r2SCAN+D3(BJ) predicts that cinnabar-type HgSe (at 1 GPa) has a lowest optical-branch frequency at the BZ center (negative for an imaginary mode) of 30.99 1/cm.
PBEsol gives YSc4N5 (R-3m) (+1% uniaxial strain along [1-100]) a calculated bandgap of 0.00 eV.
LDA gives simple cubic BaBiO3 (at 6 GPa) a calculated bandgap of 0.00 eV.
HSE06 predicts that In4AsPSb2 (I-4) (+1.5% shear strain between [001] and [110]) has a calculated bandgap of 0.46 eV.
r²SCAN predicts that Pt4NiGa (Cmmm) (spins alternating (110) planes) (remark: doubtful: it includes the strain energy of another functional's geometry) has an energy with respect to the ferromagnetically initialized state of 45.14 meV per Ni atom.
r²SCAN predicts that Sc2S2Te (Immm) has an enthalpy of formation of -1.96 eV atom⁻¹.
PBEsol+SOC gives Zr4MnPdP2 (Pm) a magnetic moment per atom of 0.25 μB per atom.
PBEsol predicts that Cu3AsS4 (Pmn21) has an enthalpy of formation of -0.24 eV atom⁻¹. As measured, it has a formation enthalpy of -0.2319 eV/atom (enargite, 298.15 K).
PET-OMat-S+D3(BJ) (machine-learned potential) predicts that CdN6 (P21/c) has an enthalpy of formation of 0.32 eV atom⁻¹. In the lab, CdN6 (Pbca) shows a formation enthalpy of 107.8 kcal/mol (298 K).
r²SCAN gives NiGaGe2O6 (R3) (on the lattice of NiGaPb2O6) a magnetic moment per atom of 0.20 μB per atom.
SevenNet-0+D3(BJ) (machine-learned potential) gives ZnCdVN3 (Cm) a modulus of rigidity (Hill average) of 31.26 GPa, an E_VRH of 86.77 GPa, a polycrystalline Poisson's ratio ν (Hill average) of 0.388, a polycrystalline longitudinal sound velocity of 5.390 km s⁻¹, an isotropic aggregate V_S of 2.305 km s⁻¹ and a Debye temperature from elastic wave velocities of 332.1 K.
r²SCAN predicts that BeHg3S2Te2 (R3m) has a c44 of 10.04 GPa, a polycrystalline Poisson's ratio ν (Hill average) of 0.370, a polycrystalline longitudinal sound velocity of 3.154 km s⁻¹, an isotropic aggregate V_S of 1.433 km s⁻¹ and a Debye temperature from elastic wave velocities of 159.7 K.
LDA (VWN) predicts that SrMgS2 (Pmmn) has a calculated bandgap of 2.20 eV.
PBEsol predicts that CrCu3 (Pmmn) (-2% biaxial strain in the (001) plane) has a magnetic moment per atom of 0.00 μB per atom.
PBEsol+D3 gives CsNa2P (Fm-3m) a reciprocal of the direction-averaged inverse hole effective mass of 0.288 m_0, a c11 of 45.33 GPa, a c12 of 10.71 GPa and a c44 of -2.54 GPa.
PBEsol predicts that Sr2BiSbO6 (C2/m) has an incompressibility of 132 GPa.